Calculated properties

1. amorphous Al₂O₃ surface at a coverage of 7.2 F atoms per nm², surface O atom (bonded to 2 Al, and to O of the adsorbate; 2.0 Å below the adsorbate-free surface's top heavy atom) beside adsorbed atomic O, θ = 0.90 nm⁻²: r2SCAN+rVV10 (remark: one small patch, and a learned potential made the glass; the surface is metastable, as it has a lower form; a bond of the surface opens) shortest bond length O-Al 1.82 Å, longest bond length O-Al 1.84 Å, bond length O-O (to the adsorbate) 1.48 Å